DFT results

With r²SCAN, we obtain for the (027) surface of orthorhombic Ca3Sc4O8 (calcium scandium oxide) in Cmcm, no. 63 a specific surface energy of 1.16 J/m^2.
With strained cells' stresses (r2SCAN), we obtain for monoclinic Cu2HgS3SiTe in Cm, no. 8 a longitudinal elastic constant supplied to AMSET of 104 GPa.
With r²SCAN, we obtain for orthorhombic Cs2CaO2 (cesium calcium oxide) in Pna21, no. 33 an average volume per atom of 25.3 A^3/atom.
With r2SCAN+rVV10, without spin-orbit coupling, averaged at 300 K, over all directions, we obtain for CdGe2I6 in R-3 an avg. mh* of 1.52 mₑ.
With r2SCAN+rVV10, we obtain for monoclinic NaC4 (sodium carbide) in C2/m, no. 12 a density ρ of 1.47 g/cm^3, a cohesive energy (E_coh) of 6.36 eV atom⁻¹ and a DOS(EF) of 0.218 per eV per atom.
With r²SCAN, we obtain for orthorhombic dicalcium silicide in Pnma, no. 62 a density ρ of 2.18 g/cm^3, a signed distance to the hull of all other phases (positive above) of -43 meV atom⁻¹ and a cohesive energy (E_coh) of 3.49 eV atom⁻¹. In the lab, Ca2Si (Pnma) shows a density of 2.12 g/cm³ (X-ray density).
With r²SCAN, we obtain for the (100) surface of SiN2 in Pa-3 a specific surface energy of 2.50 J/m^2.
With r2SCAN+rVV10, we obtain for orthorhombic Cd5I4P2 in C222, no. 21 a ΔEf of -0.43 eV atom⁻¹.
With r2SCAN+rVV10, we obtain for tetragonal BrF24In4KP4 in I4, no. 79 an average volume per atom of 15.6 A^3/atom.
Calculations on the (0001) surface of rhombohedral Hf(SeO3)2 (hafnium(IV) selenite) in R-3, no. 148 with r2SCAN+rVV10 yield a specific surface energy of 0.12 J/m^2.
With HSE06 with independent particles, at long wavelengths, we obtain for monoclinic GeSnTe2 in Cm, no. 8 (wavelength: 2000) a zero-frequency refractive index n(0) from HSE06 bands in the IPA of 5.56 and a long-wavelength birefringence in the independent-particle approximation with HSE06 bands of 0.359.
Calculations on wurtzite-derived BeCN2 with HSE yield a calculated band gap of 6.91 eV.
Calculations on tetragonal intermetallic CaY2Sn in P4/mmm, no. 123 with GGA-PBEsol yield an average volume per atom of 27.8 A^3/atom.
Calculations on the (001) surface of orthorhombic BaBiKO7U in Imma, no. 74 with r²SCAN (remark: may be polar) yield a specific surface energy of 0.86 J/m^2.
With r²SCAN, we obtain for orthorhombic Li2B (lithium boride) in Cmcm, no. 63 a spectral width of the hyperbolic region of 0.04 eV, a chroma C* of 2, a L* of 77, a redness (a*) of -1, a b* (yellowness/blueness) of -2 and a smallest principal value of ħω_p of 1.84 eV.
Calculations on orthorhombic BaOsIrB2 (barium osmium iridium boride) in Cccm, no. 66 with r²SCAN yield a ΔEf of -0.44 eV atom⁻¹.
With r²SCAN, we obtain for Be2Al2O5 in Cm (temperature: 300) a lattice thermal conductivity along the most conductive direction at room temperature (BTE, r2SCAN) of 41.67 W m⁻¹ K⁻¹, an isotope-pure κph at room temperature, averaged over directions (BTE, r2SCAN) of 30.10 W m⁻¹ K⁻¹, a four-phonon contribution to the total scattering rate of heat-carrying phonons at room temperature (BTE, r2SCAN) of 5.0 %, a cutoff MFP giving half of the total lattice thermal conductivity at room temperature by the BTE with the r2SCAN meta-GGA of 62.2 nm, a κ_lat along the a axis at room temperature from the phonon Boltzmann equation in r2SCAN of 32.91 W m⁻¹ K⁻¹ and a b-axis lattice thermal conductivity at room temperature from the Boltzmann transport equation with r2SCAN of 41.67 W m⁻¹ K⁻¹.
Calculations on cubic LiNO3Sc3 in Pm-3m, no. 221 with r²SCAN yield a density ρ of 4.04 g/cm^3, a signed distance to the hull of all other phases (positive above) of -10 meV atom⁻¹, a cohesive energy (E_coh) of 6.39 eV atom⁻¹ and a DOS(EF) of 0.15 per eV per atom.
Calculations on Ra2HfO4 in I4/mmm with G₀W₀@r2SCAN, with spin-orbit coupling where it matters, averaged at 300 K, over all directions yield an average effective mass of holes in one-shot GW of 1.33 mₑ.
Calculations on trigonal Fe3Ga2Te3 (iron gallium telluride) in P-3m1, no. 164 with r²SCAN yield a ΔEf of -0.19 eV atom⁻¹.
With r2SCAN+rVV10, we obtain for tetragonal ZnZrTe (zinc zirconium telluride) in P4/nmm, no. 129 a shear modulus μ of 21 GPa and a Young's modulus E of 58 GPa.
Calculations on tetragonal TmGaSi (thulium gallium silicide) in I41md, no. 109 with linear response in r2SCAN yield an electron-phonon coupling strength of 0.20.
With r²SCAN, we obtain for monoclinic Rb6Sn2O7 (rubidium tin oxide) in P21, no. 4 a density ρ of 4.21 g/cm^3 and a cohesive energy (E_coh) of 3.71 eV atom⁻¹.
With strained cells' stresses (r2SCAN+rVV10), we obtain for CsSnSb in P63mc (temperature: 600, bands: hse06, carriers: holes, doping: 19) a longitudinal elastic constant supplied to AMSET of 44 GPa.